Q: What does r2SCAN on HSE06 geometries give for Ca on Hf's site next to interstitial Cu in monoclinic HfO2 (P21/c) (charge 0, spin 1/2, about C1 symmetry, nucleus: Cu with 4 O at 1.90 to 1.94 Å, 1 Ca at 2.52 Å and 1 Hf at 2.58 Å, part of the defect and with the most spin)?
A: The Voronoi spin population of the atom is 0.581 electrons.

Q: What does HSE06 give for V_O + H near the interface of a-HfO$_2$ on a-InGaZnO$_4$ (2.0 Å into the a-InGaZnO$_4$ from interface 2) (remark: one site in one model; a nearby site is lower; a lower state of another sort isn't counted; a lower structure may be missing; the passivant doesn't stay bonded at the defect; includes a wider rearrangement of the stack; its depth differs with its charge; not checked against measurements)?
A: The defect passivation energy, H$_2$ molecule reference, mid-gap Fermi level of amorphous InGaZnO$_4$ (negative = energy released) is -1.79 eV.

Task: estimate the rev-vdW-DF2 result for the band of the rock of CH3 bonded to Si (the highest in wavenumber of 3 such; 3 modes per cell) at the reacting site after the step SiMe3(NMe2) → SiMe3* + NMe2* on Ru(0001), with a quarter layer of O in hcp hollows (2×2) (1.0 nm² supercell) (remark: such values missed their lab check in r2SCAN+rVV10; the product may have lower forms).
Answer: intensity-weighted mean harmonic frequency 834 cm⁻¹

Q: What does optB88-vdW//rev-vdW-DF2 give for the reaction Co(acac)2* → Co(CH3C(O)CHC(CH2)O)(acac)* + H* on Co/Si-terminated CoSi(100) precovered with 14.1 Si per nm² (1.56 nm² cell, acac: acetylacetonate) (remark: the same calculation in rev-vdW-DF2 missed its lab check on clean surfaces' barriers; the surface itself rearranges)?
A: The apparent activation barrier, referenced to the gas-phase reactant is -1.31 eV and the transition-state energy relative to that on the clean surface, both referenced to the gas phase is 1.01 eV.

Task: estimate the r2SCAN+rVV10 result for O/Ag(100) with 18.1 O atoms nm⁻² adsorbed on the originally clean surface (surface unit cell of 1.33 nm²) (remark: a rebuilt layer, which a real surface needn't reach; the slab may be too thin).
Answer: number of cleaved back bonds in the supercell 68

Task: estimate the binary-encounter-Bethe (BEB) theory on Hartree-Fock orbitals with an ωB97M-V threshold result for gaseous TaCl(NMe2) (name: chloro(dimethylamido)tantalum) (remark: not checked against measurements; a ground state's spin is unsure; spin-contaminated).
Answer: 8 eV total electron ionisation (EI) cross-section 0.278 Å²

Task: estimate the r²SCAN result for V segregated at the Σ9 (114)[1$\bar{1}$0] symmetric tilt grain boundary in bcc Mo (Mo-site substitution at the loosest site, GB area per solute 0.84 nm²) (remark: this method missed its lab check).
Answer: E$_{seg}$ relative to a substitutional site in bulk Mo (negative if bound) 0.36 eV

Q: What does r²SCAN give for a Zn atom (bonded to 4 O; 2.54 Å from the defect) at an O vacancy with one H 3.6 Å away (charge -1; as H on metal; the missing O was bonded to 2 In, 1 Ga and 1 Zn; the metals nearest to the vacant site are Zn at 1.8 Å, In at 1.8 Å, Zn at 2.5 Å, In at 2.7 Å and In at 3.5 Å) in amorphous mixed oxide of indium, gallium and zinc in the atomic proportions 4:1:1 (remark: such values missed their lab check; a learned potential made the glass; it may ionize in a larger cell; metals trap two of the electrons, and in HSE06 such forms are almost never as stable as charge +1)?
A: The C_Q(⁶⁷Zn) is 43.8 MHz and the quadrupole asymmetry parameter η is 0.68.

Task: estimate the r2SCAN with HSE06 band edges result for Co on Ga's site in GaAl3P4 (P-43m) (an ordered alloy) (remark: this method missed its lab check on levels).
Answer: ZPL (e⁻ capture at q = 0) 1.63 eV, E$_{rel}$ (e⁻ capture at q = 0) 0.30 eV, mean energy of the phonons coupled to electron capture by a center of charge 0 40 meV, lower limit on the Huang–Rhys factor for electron capture by a center of charge 0 7.7, classical ΔE$_b$ for nonradiative electron capture at charge 0 1.45 eV and emission FWHM at 300 K for electron capture in charge state 0 0.32 eV

Task: estimate the r2SCAN+rVV10 result for a substrate-free ZrO$_2$ film with a thickness of 6 cation layers, cut parallel to the (001) plane of the polar Pca21 crystal (c as the polar axis, 1×2 supercell of area 53 Å², positive and negative faces capped with 2 OH⁻ and 2 H⁺ respectively, 1 Zr replaced by Ge in the cation layer nearest the positive face) (remark: not checked against measurements).
Answer: dopant-induced mean bond-vector change of cation layer 1 (layers counted from the polarization's positive face) 0.15 angstrom, dopant-induced mean bond-vector change of cation layer 2 (layers counted from the polarization's positive face) 0.07 angstrom, dopant-induced mean bond-vector change of cation layer 3 (layers counted from the polarization's positive face) 0.02 angstrom, dopant-induced mean bond-vector change of cation layer 4 (layers counted from the polarization's positive face) 0.01 angstrom, dopant-induced mean bond-vector change of cation layer 5 (layers counted from the polarization's positive face) 0.00 angstrom and dopant-induced mean bond-vector change of cation layer 6 (layers counted from the polarization's positive face) 0.00 angstrom

Task: estimate the G0W0@ωB97X-D3(BJ)//ωB97X-D3(BJ) result for gaseous SeH(SiMe3) (name: hydrido(trimethylsilyl)selenium) (remark: not checked against measurements).
Answer: electron binding energy of occupied level 9, numbered downward from the highest with degenerate levels taken together 21.6 eV, electron binding energy of occupied level 10, numbered downward from the highest with degenerate levels taken together 22.3 eV and electron binding energy of occupied level 11, numbered downward from the highest with degenerate levels taken together 23.2 eV

Task: estimate the r2SCAN+rVV10 result for a Pt atom occupying a Ga lattice site (Pt$_\text{Ga}$) in zinc-blende GaSb (remark: the spin is unsure).
Answer: number of unpaired electrons in the 0 charge state 1, number of unpaired electrons in the -1 charge state 0.0, number of unpaired electrons in the -2 charge state 1, m$_{loc}$(Pt), q = 0, PAW-sphere projection 0.25 μB and m$_{loc}$(Pt), q = -2, PAW-sphere projection 0.23 μB

Q: What does HSE06 give for an As vacancy with added H near the interface of Al2O3 on In-terminated InAs(001) (2.0 Å into the InAs from interface 1, the upper cation-terminated (001) face of InAs against Al2O3) (remark: one site in one model; its depth differs with its charge)?
A: The total spin magnetization in charge state 0 is 0.00 μB, the nearest-neighbor distance of the H atom, to In, charge state 0 is 1.743 angstrom and the Q(H) from IAO analysis, charge state 0 is -0.17 e.

Q: What does optB86b-vdW on r2SCAN geometries give for a Cr atom occupying a Si lattice site (Cr$_\text{Si}$) in NiSi$_2$ (Fm$\bar{3}$m, No. 225) (chemical potentials bounded by the elemental phases or spontaneous vacancy formation, competing compounds not considered) (remark: not checked against measurements)?
A: The defect formation energy of dissolved Cr, Ni-rich chemical potentials, bulk Cr reference is 0.00 eV and the defect formation energy of dissolved Cr, Si-rich chemical potentials, bulk Cr reference is 0.49 eV.

Task: estimate the r²SCAN result for Al on Si's site next to interstitial H in HfSiO4 (I41/amd) (charge 0, atom: Al with 4 O at 1.70 to 1.80 Å, part of the defect).
Answer: ground-state Bader charge of Al 2.46 e

Q: What does rev-vdW-DF2 give for Ir(100) with a 1,5-cyclooctadiene adlayer (1.86 nm² cell, cod: 1,5-cyclooctadiene) (remark: not checked against measurements; a forced packing, past saturation)?
A: The average adsorption energy per adsorbate at a coverage of 3.8 nm⁻² (negative if bound) is -1.47 eV and the average adsorption energy per adsorbate at a coverage of 4.3 nm⁻² (negative if bound) is -0.75 eV.

Task: estimate the r²SCAN result for a Ga atom (bonded to 5 O; 3.44 Å from the defect) at an O vacancy holding one H (charge -1; as H on metal; the missing O was bonded to 3 Ga; nearest metals Ga at 1.6 Å, Ga at 1.9 Å, Ga at 2.1 Å, Ga at 3.2 Å and Ga at 3.4 Å) in amorphous Ga2O3 (remark: not checked against measurements; a learned potential made the glass; metals trap two of the electrons; without the cell's charged background, about 0.2 eV higher per unit of positive charge; with the core hole its sign may differ).
Answer: Ga 1s binding energy shift without final-state effects, relative to the Ga average in the defect-free film -0.03 eV and Ga 1s binding energy shift in the initial-state approximation, relative to the same atom without the defect 0.03 eV

Q: What does HSE06 on r2SCAN geometries give for an O atom (bonded to 3 Ga; 2.87 Å from the defect) at an O vacancy (charge 0; the missing O was bonded to 3 Ga; nearest metals Ga at 1.4 Å, Ga at 1.8 Å, Ga at 2.2 Å, Ga at 3.4 Å and Ga at 3.4 Å) in amorphous indium gallium oxide with an atomic In:Ga ratio of 1:5 (remark: such values missed their lab check; a learned potential made the glass)?
A: The NQCC C_Q for ¹⁷O is 6.13 MHz.

Task: estimate the RPBE result for diffusion of the Al self-interstitial along the coincidence interface of RuAl(110) with O-terminated α-quartz SiO2(0001) (domain-matched at 10:6 surface unit cells, 0° twist, SiO$_2$ carrying strains of 1.1% and -1%) (remark: the same calculation in r2SCAN missed its lab check; an idealized interface; not relaxed in its magnetic state; the interface was relaxed in a higher electronic state).
Answer: diffusion barrier along [001] 1.76 eV and diffusion barrier along [1$\bar{1}$0] 1.71 eV

Q: What does r2SCAN+rVV10 give for a shorted PbTiO$_3$-based FeCAP (P4mm phase, (001) orientation) with Ag(001) electrodes (16 cation planes thick, TiO$_2$ bottom and PbO top terminations, fcc Ag coherently strained to the film, atomically sharp monodomain model, upward polarization (toward the top interface)) (remark: not checked against measurements; the electrode is strained by up to 5.0%; sensitive to the k-mesh; a band edge is near the Fermi level in r2SCAN+rVV10, so carriers may spill into the film)?
A: The displacement field D in the middle of the film is 75.0 μC cm⁻².

Q: What does r2SCAN molecular dynamics give for one impact of a neutral 25 eV Ar atom on TiN(111), with a full layer of NH in the places of the next N (incident along the surface normal, path 1.44 Å from H at 1.0 Å above the top and 1.54 Å from H at 1.0 Å above the top, substrate at 0 K, depths relative to the highest host atom, positive downward) (remark: one trajectory, not a mean)?
A: The net potential-energy increase ΔE$_p$ after 65.3 fs is 18.49 eV, the net potential-energy increase ΔE$_p$ after 107.3 fs is 14.41 eV, the net potential-energy increase ΔE$_p$ after 123.8 fs is 10.20 eV, the net potential-energy increase ΔE$_p$ after 138.8 fs is 7.77 eV, the net potential-energy increase ΔE$_p$ after 168.3 fs is 8.48 eV and the net potential-energy increase ΔE$_p$ after 208.8 fs is 9.86 eV.

Q: What does HSE06 give for a vacancy of Zn next to interstitial H in ZnTe (F-43m) (in its lowest form at each charge) (remark: not checked against measurements)?
A: The algebraically smallest eigenvalue of P$_{ij}$, the elastic dipole tensor, in the -1 charge state with E$_F$ at the valence-band edge (positive if the crystal expands) is -3.2 eV, the middle of the three eigenvalues of the elastic dipole P, charge state q = -1, Fermi level pinned at the VBM, P > 0 for expansion is -1.7 eV and the maximum eigenvalue of the elastic dipole tensor P$_{ij}$ for q = -1 and E$_F$ = E$_{VBM}$ (positive = expansive) is -1.7 eV.

Q: What does HSE06 give for P on Ge's site next to a vacancy of Ge in zinc-blende SiGe (F-43m) (an ordered alloy, net spin 1 μB at charge 0 and 0 μB at charge -1) (remark: the same atoms are lower as another defect; it has rearranged away from the named sites; such energies were too low in their lab check)?
A: The photon energy of vertical emission on electron capture at charge 0, if radiative is 0.35 eV, the vertical optical ionization energy, electron to the conduction band, initial charge state -1 is 0.85 eV, the E$_{em}$^vert (h⁺ capture, initial q = -1) is 0.25 eV and the vertical photoionization energy for hole emission from charge state 0 is 0.74 eV.

Q: What does HSE06 + one-dimensional multiphonon theory give for a C atom occupying an O lattice site (C$_\text{O}$) in baddeleyite (ZrO$_2$) (O site surrounded by 4 Zr atoms averaging 2.21 Å away, m$_{tot}$(q = +1) = 1 μB, m$_{tot}$(q = 0) = 0 μB, q = +1 not in its ground-state configuration) (remark: one charge is never the lowest (negative U); the host also self-traps holes; depends on where the coupling is taken; such values missed their lab check badly, and real capture can be far faster)?
A: The hole trapping cross-section at 300 K, direct multiphonon mechanism, trap charge 0 before capture is 1.5e-23 cm², the hole trapping cross-section at 150 K, direct multiphonon mechanism, trap charge 0 before capture is 1.7e-24 cm², the hole trapping cross-section at 450 K, direct multiphonon mechanism, trap charge 0 before capture is 1.4e-22 cm², the hole capture coefficient C$_p$ at 300 K by direct multiphonon capture, initial charge state 0 is 9.7e-17 cm³/s and the E$_a$(σ$_p$) near 300 K, q = 0 before capture is 0.12 eV.